Q: What does GGA-PBE give for the (10-10) surface of w-BN (P63mc) (8.9 Å film)?
A: The mean distance to the nearest neighbour is 1.502 Å, the distance between the film's outermost nuclei is 7.261 Å and the shortest distance between two atoms is 1.394 Å.

Task: estimate the HSE result for the (100) surface of HgGeSe2 (Pmn21) (7.8 Å film).
Answer: electron affinity 5.0 eV

Task: estimate the PBE+D3(BJ) result for a freestanding sheet of YGaSe₃ (P3m1, trigonal) (layer count 2) (remark: doubtful).
Answer: work function 6.5 eV

Q: What does r²SCAN give for Nb_Zr in ZrSe₂ (P2₁/c, monoclinic) (doped with 25% niobium)?
A: The lattice constant a is 6.429 Å, the lattice constant b is 6.647 Å, the lattice constant c is 6.689 Å, the mean distance from the doped site to its 7 nearest neighbours is 2.698 Å and the change in volume per atom is -1.333 %.

Q: What does optB86b-vdW give for the (112̄0) AlZr surface (P6̄m2, hexagonal) (t_film = 7.7 Å)?
A: The density of states within about 0.2 eV of the Fermi level is 0.810 states/eV per atom.

Task: estimate the GGA-PBE result for Cr_Pt in SnPtS₄ (P3m1, trigonal) (1 of 4 replaced) (remark: doubtful: it includes the strain energy of another functional's geometry).
Answer: substitution energy 1.0 eV

Q: What does PET-OMAD-S (machine-learned potential) give for the (110) surface of LiLu2Pt (Fm-3m) (4.8 Å film)?
A: The surface energy is 1.1 J/m².

Q: What does GGA-PBE give for the (001) Fe surface (Fm3̄m, cubic) (t_film = 15.3 Å) (remark: doubtful)?
A: The density of states within about 0.2 eV of the Fermi level is 1.859 states/eV per atom.